First-principles data

formula, space group, system, functional, remark, resistivity at 300 K [μΩ cm]
LaAu2AgAl2, P-3m1, -, r2SCAN, -, 21.3
PtAlSi, P4/nmm, on the lattice of PtGaSi, PBEsol, -, 16.3
V₅MoN₆, "P6̄2m, hexagonal", -, PBEsol, -, 9.3
YCu₃Ge, "P4mm, tetragonal", -, PBEsol, -, 18.6
BaMgAg₂Al, "I4̄m2, tetragonal", -, PBEsol, -, 19.4
titanium monoarsenide, "P6₃/mmc, hexagonal", +4.5% [112̄0] uniaxial strain, r2SCAN, -, 42.9
HfNbCSn, "P6₃mc, hexagonal", -, PBEsol, -, 26.1
ZrZnCu, "P6̄m2, hexagonal", -, r2SCAN, doubtful, 47.6